First-principles data

At the PBEsol on HSE06 geometries level, a Zn–N defect pair (Zn_Al–N_O) in sapphire (alumina) (charge +1, spin 1/2, about C1 symmetry, nucleus: Al with 5 O at 1.85 to 1.96 Å and 1 N at 1.94 Å, 1.94 Å from the atom with the most spin) (remark: this charge is never the stable one) shows a quadrupole coupling constant CQ(²⁷Al) of -4.97 MHz and a net spin within the atom's Voronoi cell of 0.003 electrons.
According to PBEsol on HSE06 geometries, S replacing N (S_N) in aluminum nitride (charge 0, spin 1/2, about Cs symmetry, nucleus: Al with 4 N at 1.86 to 1.90 Å, 4.99 Å from the atom with the most spin, mean of 2 alike) (remark: the sign means little, as η is near 1) has a quadrupole coupling constant CQ(²⁷Al) of 2.20 MHz.